* cubic InAs(110) covered by cubic InP(110), lattice match 2: DFT-HSE06 (remark: this method missed its lab check) valence band offset ΔE$_v$ (positive if lower in InAs) -0.45 eV, conduction band offset ΔE$_c$ (positive if lower in InAs) 0.65 eV; vs observed: the interface of InP with InAs: conduction band offset 0.5 eV (InP's edge is the higher)